Crystal	Symmetry	Functional	G-modulus [GPa]	Elastic modulus [GPa]
triclinic Mo3Li2S4	P1	DFT-r2SCAN	38	98
tetragonal AlRuReSi2	I4mm	DFT-r2SCAN	153	377
orthorhombic DyKSiO4	Pnma	DFT-r2SCAN	50	131
double perovskite MnNiLa2O6	P21/c	r²SCAN+U	82	211
Ti3CO3	P21/m	DFT-r2SCAN	113	277
orthorhombic Au7Ir3Zr5	Imm2	DFT-r2SCAN	53	145
KNaBaO2	P21/m	r²SCAN+rVV10	22	57
orthorhombic Hf2ScMgN4	Pmma	DFT-r2SCAN	178	426
tetragonal ordered SiTe0.5Se1.5	P42nm	r²SCAN+rVV10	14	36
orthorhombic TiRb2O3	Cmce	DFT-r2SCAN	17	43
rhombohedral Pt2W2Ti3C4	R-3m	DFT-r2SCAN	132	342
Mg2ZnTe3	Cc	r²SCAN+rVV10	16	43
tetragonal Be5Sb2Te4	I41/amd	r²SCAN+rVV10	41	100
CuMgTi2O6	P-1	r²SCAN+U	78	201
orthorhombic Mg4CuO5	Pnnm	r²SCAN+U	113	275
orthorhombic Pt2OsMo3	Pmma	DFT-PBEsol	174	442
orthorhombic IrSn2O6	Cmmm	DFT-r2SCAN	97	256
orthorhombic MoW2Ta	Immm	DFT-r2SCAN	127	331
trigonal In2ZnAs2Te	P3m1	r²SCAN+rVV10	27	69
cubic GaRu2Ge	Fm-3m	DFT-r2SCAN	85	228
monoclinic ordered OsTe1.5Se0.5	P21	r²SCAN+rVV10	101	247
NaLa4Co2Zn2B2	I4/mmm	r²SCAN+rVV10	24	60
rhombohedral In31AgP31I	R3m	r²SCAN+rVV10	32	82
Ti2Cr2ZnSi7	C2/c	DFT-r2SCAN	108	256